| formula | system | method | remark | result |
|---|---|---|---|---|
| hydroxylated (-111) face of monoclinic-phase HfO₂ bearing 2.3 terminal and 2.3 bridging OH groups per square nanometer | O atom (in MoO2; bonded to Mo, and to Hf of the surface) of the adsorbed product of the step O-H* + O-MoO2Cl* → (O)2MoO2* + HCl (earlier: MoO2Cl2 binds at O-H and loses Cl as HCl), coverage 0.76 per nm² | r2SCAN+rVV10 | the product may have lower forms | O–Mo bond length 1.83 Å; O–Hf bond length to the surface 2.09 Å; vertical distance above the highest heavy atom of the adsorbate-free surface 0.5 Å |
| Si₀.₅Ge₀.₅(100)-2×1 with 1 ML of Cl (one on every dimer atom) | O atom (in Cl2MoO2; bonded to Mo) of reacted MoO2Cl2 (turned into Cl3MoO2 (with Cl from the slab, on Si)), coverage 0.82 per nm² | r2SCAN+rVV10 | one random arrangement of the alloy; other products may be lower | O–Mo bond length 1.65 Å; vertical distance above the highest heavy atom of the adsorbate-free surface 1.4 Å |
| 2H-molybdenum(IV) sulfide | (O_{S} + Va_{Mo}) complex, 2H polytype, at the measured lattice, charge -2, C1 symmetry | RPBE | the structure may be metastable in r2SCAN | defect bond length d_O-Mo (shortest) 1.923 Å |